Calculated properties

tetragonal In2Se2S (space group I41md, tetragonal), hole carriers; r2SCAN + SOC; Seebeck coefficient S at T = 900 K and doping concentration 1e+18 cm⁻³: 725 uV/K; Seebeck coefficient S at T = 900 K and doping concentration 1e+19 cm⁻³: 527 uV/K; Seebeck coefficient S at T = 900 K and doping concentration 1e+20 cm⁻³: 331 uV/K; Seebeck coefficient S at T = 900 K and doping concentration 1e+21 cm⁻³: 143 uV/K
orthorhombic CsLaZnTe3 (space group Cmcm, orthorhombic), n-type carriers; HSE06 + SOC; Seebeck coefficient S at T = 900 K and doping concentration 1e+18 cm⁻³: -628 uV/K; Seebeck coefficient S at T = 900 K and doping concentration 1e+19 cm⁻³: -430 uV/K; Seebeck coefficient S at T = 900 K and doping concentration 1e+20 cm⁻³: -235 uV/K; Seebeck coefficient S at T = 900 K and doping concentration 1e+21 cm⁻³: -84 uV/K
rhombohedral LaBiO3 (space group R3c, rhombohedral), hole carriers; r2SCAN + SOC; Seebeck coefficient S at T = 900 K and doping concentration 1e+18 cm⁻³: 854 uV/K; Seebeck coefficient S at T = 900 K and doping concentration 1e+19 cm⁻³: 656 uV/K; Seebeck coefficient S at T = 900 K and doping concentration 1e+20 cm⁻³: 457 uV/K; Seebeck coefficient S at T = 900 K and doping concentration 1e+21 cm⁻³: 258 uV/K
brookite titania, n-type carriers; r2SCAN + SOC; Seebeck coefficient S at T = 900 K and doping concentration 1e+18 cm⁻³: -722 uV/K; Seebeck coefficient S at T = 900 K and doping concentration 1e+19 cm⁻³: -523 uV/K; Seebeck coefficient S at T = 900 K and doping concentration 1e+20 cm⁻³: -326 uV/K; Seebeck coefficient S at T = 900 K and doping concentration 1e+21 cm⁻³: -141 uV/K
orthorhombic zinc silicon nitride, hole carriers; r2SCAN + SOC; Seebeck coefficient S at T = 900 K and doping concentration 1e+18 cm⁻³: 824 uV/K; Seebeck coefficient S at T = 900 K and doping concentration 1e+19 cm⁻³: 626 uV/K; Seebeck coefficient S at T = 900 K and doping concentration 1e+20 cm⁻³: 428 uV/K; Seebeck coefficient S at T = 900 K and doping concentration 1e+21 cm⁻³: 232 uV/K
tetragonal YNiBC (space group P4/nmm, tetragonal), n-type carriers; r2SCAN + SOC (remark: The undoped crystal's own electrons and holes change the coefficient by 10 μV/K or more up to 10²¹ per cm³ at 300 K, up to 10²¹ at 600 K and up to 10²¹ at 900 K, and the second set's often at heavier doping and lower temperature too. Those values hang on the overlap, and on giving electrons and holes the same relaxation time. r2SCAN can close a real gap. HSE06 gives these bands no gap); Seebeck coefficient S at T = 900 K and doping concentration 1e+18 cm⁻³: -13 uV/K; Seebeck coefficient S at T = 900 K and doping concentration 1e+19 cm⁻³: -13 uV/K; Seebeck coefficient S at T = 900 K and doping concentration 1e+20 cm⁻³: -13 uV/K; Seebeck coefficient S at T = 900 K and doping concentration 1e+21 cm⁻³: -13 uV/K
trigonal CaInAlF6 (space group P312, trigonal), hole carriers; HSE06 + SOC; Seebeck coefficient S at T = 900 K and doping concentration 1e+18 cm⁻³: 791 uV/K; Seebeck coefficient S at T = 900 K and doping concentration 1e+19 cm⁻³: 592 uV/K; Seebeck coefficient S at T = 900 K and doping concentration 1e+20 cm⁻³: 394 uV/K; Seebeck coefficient S at T = 900 K and doping concentration 1e+21 cm⁻³: 200 uV/K
SrCuTaS4 (space group P21/m), electrons; r2SCAN + SOC; Seebeck coefficient S at T = 900 K and doping concentration 1e+18 cm⁻³: -792 uV/K; Seebeck coefficient S at T = 900 K and doping concentration 1e+19 cm⁻³: -593 uV/K; Seebeck coefficient S at T = 900 K and doping concentration 1e+20 cm⁻³: -395 uV/K; Seebeck coefficient S at T = 900 K and doping concentration 1e+21 cm⁻³: -195 uV/K